SrAu3Ge (space group I4mm) was studied in r²SCAN, where its electron occupation of the 5d subshell per gold atom equals 9.7, its occupied Au 5d band centre relative to E$_F$ equals -4.63 eV, its electron occupation of the 4s subshell per germanium atom equals 1.6, its occupied Ge 4s band centre relative to E$_F$ equals -8.96 eV, its electron occupation of the 4p subshell per germanium atom equals 3.4 and its occupied Ge 4p band centre relative to E$_F$ equals -3.51 eV. Within r2SCAN+rVV10, monoclinic Ge$_3$Cl$_5$F (space group Cm) is found to have an electron occupation of the 2p subshell per fluorine atom of 5.6 and a normalized first moment of the occupied F 2p projected density of states about the VBM of -4.52 eV. Within r2SCAN+U, tetragonal ZrCrBa$_2$O$_6$ (space group I4/mmm) is found to have an electron occupation of the 5p subshell per barium atom of 5.9, a normalized first moment of the occupied Ba 5p projected density of states about the VBM of -10.53 eV, an electron occupation of the 3d subshell per chromium atom of 3.9, a normalized first moment of the occupied Cr 3d projected density of states about the VBM of -2.95 eV, an electron occupation of the 4d subshell per zirconium atom of 1.9 and a normalized first moment of the occupied Zr 4d projected density of states about the VBM of -3.21 eV. Within r2SCAN+U, trigonal CeFeP$_2$O$_8$ (space group P$\bar{3}$) is found to have an electron occupation of the 5d subshell per cerium atom of 1.0, a normalized first moment of the occupied Ce 5d projected density of states about the VBM of -4.48 eV, an electron occupation of the 4f subshell per cerium atom of 1.2, a normalized first moment of the occupied Ce 4f projected density of states about the VBM of -0.17 eV, an electron occupation of the 3d subshell per iron atom of 5.6 and a normalized first moment of the occupied Fe 3d projected density of states about the VBM of -7.40 eV. Within r²SCAN, Ba2MgZn4Ge3 (space group P-4m2) is found to have an electron occupation of the 5p subshell per barium atom of 6.0, an occupied Ba 5p band centre relative to E$_F$ of -13.52 eV, an electron occupation of the 3d subshell per zinc atom of 10, an occupied Zn 3d band centre relative to E$_F$ of -7.50 eV, an electron occupation of the 4s subshell per germanium atom of 1.7 and an occupied Ge 4s band centre relative to E$_F$ of -8.42 eV. Ba2SrPt4Sb3 (space group P-4m2) was studied in r2SCAN+rVV10, where its electron occupation of the 5p subshell per barium atom equals 6.0, its occupied Ba 5p band centre relative to E$_F$ equals -13.71 eV, its electron occupation of the 5d subshell per platinum atom equals 9.3, its occupied Pt 5d band centre relative to E$_F$ equals -3.23 eV, its electron occupation of the 5s subshell per antimony atom equals 1.7 and its occupied Sb 5s band centre relative to E$_F$ equals -9.95 eV. Within r²SCAN, tetragonal In$_4$Ag$_9$Ba (space group I4/mcm) is found to have an electron occupation of the 5p subshell per barium atom of 6.0, an occupied Ba 5p band centre relative to E$_F$ of -14.03 eV, an electron occupation of the 4d subshell per silver atom of 9.8, an occupied Ag 4d band centre relative to E$_F$ of -4.91 eV, an electron occupation of the 5s subshell per indium atom of 1.4 and an occupied In 5s band centre relative to E$_F$ of -5.62 eV. orthorhombic InTi$_2$Sc (space group Ama2) was studied in r²SCAN, where its electron occupation of the 3d subshell per scandium atom equals 1.9, its occupied Sc 3d band centre relative to E$_F$ equals -1.42 eV, its electron occupation of the 3d subshell per titanium atom equals 2.8, its occupied Ti 3d band centre relative to E$_F$ equals -1.25 eV, its electron occupation of the 5s subshell per indium atom equals 1.2 and its occupied In 5s band centre relative to E$_F$ equals -6.11 eV. tetragonal LuAgRb$_2$F$_6$ (space group I4/m) was studied in r²SCAN, where its electron occupation of the 4p subshell per rubidium atom equals 6.0, its normalized first moment of the occupied Rb 4p projected density of states about the VBM equals -9.59 eV, its electron occupation of the 4d subshell per silver atom equals 10, its normalized first moment of the occupied Ag 4d projected density of states about the VBM equals -0.72 eV, its electron occupation of the 5d subshell per lutetium atom equals 1.1 and its normalized first moment of the occupied Lu 5d projected density of states about the VBM equals -4.29 eV. monoclinic Tl$_3$KF$_6$ (space group P2$_1$/c) was studied in r²SCAN, where its electron occupation of the 2p subshell per fluorine atom equals 5.6 and its normalized first moment of the occupied F 2p projected density of states about the VBM equals -2.31 eV. triclinic V$_4$O$_7$F$_5$ (space group P1) was studied in r2SCAN+U, where its electron occupation of the 3d subshell per vanadium atom equals 2.8, its normalized first moment of the occupied V 3d projected density of states about the VBM equals -4.38 eV, its electron occupation of the 2p subshell per oxygen atom equals 4.6, its normalized first moment of the occupied O 2p projected density of states about the VBM equals -3.45 eV, its electron occupation of the 2p subshell per fluorine atom equals 5.6 and its normalized first moment of the occupied F 2p projected density of states about the VBM equals -4.76 eV. tetragonal IrRhCaSi$_2$ (space group I$\bar{4}$m2) was studied in r²SCAN, where its electron occupation of the 4d subshell per rhodium atom equals 8.5, its occupied Rh 4d band centre relative to E$_F$ equals -3.39 eV, its electron occupation of the 5d subshell per iridium atom equals 8.2, its occupied Ir 5d band centre relative to E$_F$ equals -3.61 eV, its electron occupation of the 3p subshell per silicon atom equals 3.0 and its occupied Si 3p band centre relative to E$_F$ equals -4.08 eV. triclinic C$_{16}$H$_{30}$N$_2$NiO$_{10}$ (space group P$\bar{1}$) was studied in r2SCAN+rVV10, where its electron occupation of the 2p subshell per nitrogen atom equals 3.5, its normalized first moment of the occupied N 2p projected density of states about the VBM equals -5.55 eV, its electron occupation of the 1s subshell per hydrogen atom equals 0.6, its normalized first moment of the occupied H 1s projected density of states about the VBM equals -6.26 eV, its electron occupation of the 3d subshell per nickel atom equals 8.3 and its normalized first moment of the occupied Ni 3d projected density of states about the VBM equals -1.75 eV. Within r²SCAN, CaCuGa5 (space group P4/mmm) is found to have an electron occupation of the 3d subshell per copper atom of 9.6, an occupied Cu 3d band centre relative to E$_F$ of -4.07 eV, an electron occupation of the 4s subshell per gallium atom of 1.3, an occupied Ga 4s band centre relative to E$_F$ of -6.07 eV, an electron occupation of the 4p subshell per gallium atom of 2.1 and an occupied Ga 4p band centre relative to E$_F$ of -3.47 eV. Within r²SCAN, tetragonal Cu$_3$NiTi$_8$ (space group P4/mmm) is found to have an electron occupation of the 3d subshell per titanium atom of 3.0, an occupied Ti 3d band centre relative to E$_F$ of -1.48 eV, an electron occupation of the 3d subshell per nickel atom of 8.8, an occupied Ni 3d band centre relative to E$_F$ of -2.57 eV, an electron occupation of the 3d subshell per copper atom of 9.7 and an occupied Cu 3d band centre relative to E$_F$ of -3.52 eV. CaPb2Sn3Se6 (space group C2/m) was studied in r2SCAN+rVV10, where its electron occupation of the 4p subshell per selenium atom equals 4.7 and its normalized first moment of the occupied Se 4p projected density of states about the VBM equals -2.93 eV. Within r2SCAN+U, trigonal NiHgBaF$_6$ (space group P$\bar{3}$1c) is found to have an electron occupation of the 2p subshell per fluorine atom of 5.8 and a normalized first moment of the occupied F 2p projected density of states about the VBM of -2.57 eV. Within r²SCAN, hexagonal SnPt$_2$La (space group P6$_3$/mmc) is found to have an electron occupation of the 5s subshell per tin atom of 1.4, an occupied Sn 5s band centre relative to E$_F$ of -8.17 eV, an electron occupation of the 5p subshell per tin atom of 2.8 and an occupied Sn 5p band centre relative to E$_F$ of -3.56 eV. Within r²SCAN, orthorhombic Ga$_5$Pd$_5$Y$_2$ (space group Pmmm) is found to have an electron occupation of the 4d subshell per yttrium atom of 1.9, an occupied Y 4d band centre relative to E$_F$ of -2.40 eV, an electron occupation of the 4d subshell per palladium atom of 9.3, an occupied Pd 4d band centre relative to E$_F$ of -3.43 eV, an electron occupation of the 4s subshell per gallium atom of 1.0 and an occupied Ga 4s band centre relative to E$_F$ of -7.09 eV. Within r²SCAN, Sc8CTe3Se3 (space group R-3m) is found to have an electron occupation of the 3d subshell per scandium atom of 2.0, an occupied Sc 3d band centre relative to E$_F$ of -2.57 eV, an electron occupation of the 2p subshell per carbon atom of 3.5, an occupied C 2p band centre relative to E$_F$ of -3.06 eV, an electron occupation of the 5s subshell per tellurium atom of 1.7 and an occupied Te 5s band centre relative to E$_F$ of -12.49 eV. Within r2SCAN+rVV10, monoclinic SnIn$_2$Tl$_2$Cl$_6$ (space group C2/m) is found to have an electron occupation of the 6s subshell per thallium atom of 1.9, a normalized first moment of the occupied Tl 6s projected density of states about the VBM of -4.15 eV, an electron occupation of the 6p subshell per thallium atom of 0.8, an electron occupation of the 5s subshell per indium atom of 1.8, a normalized first moment of the occupied In 5s projected density of states about the VBM of -2.53 eV and an electron occupation of the 5p subshell per indium atom of 0.9. Within r²SCAN, hexagonal Sc$_4$SiC$_2$S (space group P$\bar{6}$m2) is found to have an electron occupation of the 3d subshell per scandium atom of 1.7, an occupied Sc 3d band centre relative to E$_F$ of -2.34 eV, an electron occupation of the 3p subshell per silicon atom of 3.0, an occupied Si 3p band centre relative to E$_F$ of -1.79 eV, an electron occupation of the 2p subshell per carbon atom of 3.5 and an occupied C 2p band centre relative to E$_F$ of -1.61 eV. Within r²SCAN, tetragonal Pd$_2$RuTa (space group P4/mmm) is found to have an electron occupation of the 5d subshell per tantalum atom of 3.7, an occupied Ta 5d band centre relative to E$_F$ of -3.22 eV, an electron occupation of the 4d subshell per ruthenium atom of 7.4, an occupied Ru 4d band centre relative to E$_F$ of -2.36 eV, an electron occupation of the 4d subshell per palladium atom of 9.1 and an occupied Pd 4d band centre relative to E$_F$ of -3.72 eV. C14H18F2N6O6 (space group P-1) was studied in r2SCAN+rVV10, where its electron occupation of the 2p subshell per carbon atom equals 2.4, its normalized first moment of the occupied C 2p projected density of states about the VBM equals -5.44 eV, its electron occupation of the 1s subshell per hydrogen atom equals 0.6, its normalized first moment of the occupied H 1s projected density of states about the VBM equals -6.03 eV, its electron occupation of the 2p subshell per oxygen atom equals 4.7 and its normalized first moment of the occupied O 2p projected density of states about the VBM equals -3.62 eV. Within r²SCAN, tetragonal GaZn$_3$Pt$_4$Ca$_2$ (space group P$\bar{4}$m2) is found to have an electron occupation of the 5d subshell per platinum atom of 9.3, an occupied Pt 5d band centre relative to E$_F$ of -3.28 eV, an electron occupation of the 3d subshell per zinc atom of 10, an occupied Zn 3d band centre relative to E$_F$ of -7.29 eV, an electron occupation of the 4s subshell per gallium atom of 1.5 and an occupied Ga 4s band centre relative to E$_F$ of -6.68 eV. tetragonal BiCaCs (space group P4/nmm) was studied in r2SCAN+rVV10, where its electron occupation of the 5p subshell per cesium atom equals 6.0, its normalized first moment of the occupied Cs 5p projected density of states about the VBM equals -9.20 eV, its electron occupation of the 6s subshell per bismuth atom equals 1.8, its normalized first moment of the occupied Bi 6s projected density of states about the VBM equals -9.13 eV, its electron occupation of the 6p subshell per bismuth atom equals 4.9 and its normalized first moment of the occupied Bi 6p projected density of states about the VBM equals -0.52 eV. Within r2SCAN+U, orthorhombic AmCu$_3$SrRaO$_7$ (space group Pmm2) is found to have an electron occupation of the 3d subshell per copper atom of 9.2, an occupied Cu 3d band centre relative to E$_F$ of -4.32 eV, an electron occupation of the 6d subshell per americium atom of 1.3, an occupied Am 6d band centre relative to E$_F$ of -4.49 eV, an electron occupation of the 5f subshell per americium atom of 6.0 and an occupied Am 5f band centre relative to E$_F$ of -1.22 eV. Within r2SCAN+rVV10, orthorhombic ZnCdCs$_2$P$_2$ (space group Ibam) is found to have an electron occupation of the 3p subshell per phosphorus atom of 4.7 and a normalized first moment of the occupied P 3p projected density of states about the VBM of -2.00 eV. hexagonal Al$_3$RuHf$_3$Si$_2$ (space group P$\bar{6}$2m) was studied in r²SCAN, where its electron occupation of the 3p subshell per silicon atom equals 3.0 and its occupied Si 3p band centre relative to E$_F$ equals -4.10 eV. orthorhombic AlFe$_3$V$_2$ (space group Cmmm) was studied in r²SCAN, where its electron occupation of the 3d subshell per vanadium atom equals 3.9, its occupied V 3d band centre relative to E$_F$ equals -2.29 eV, its electron occupation of the 3d subshell per iron atom equals 6.9, its occupied Fe 3d band centre relative to E$_F$ equals -2.32 eV, its electron occupation of the 3p subshell per aluminum atom equals 2.6 and its occupied Al 3p band centre relative to E$_F$ equals -3.71 eV. Within r2SCAN+rVV10, triclinic C$_{16}$H$_{16}$O$_5$S (space group P$\bar{1}$) is found to have an electron occupation of the 3p subshell per sulfur atom of 1.4 and a normalized first moment of the occupied S 3p projected density of states about the VBM of -7.19 eV. Within r2SCAN+rVV10, C16H13ClOS (space group Cc) is found to have an electron occupation of the 3p subshell per sulfur atom of 3.8, a normalized first moment of the occupied S 3p projected density of states about the VBM of -3.07 eV, an electron occupation of the 3p subshell per chlorine atom of 5.1 and a normalized first moment of the occupied Cl 3p projected density of states about the VBM of -4.10 eV.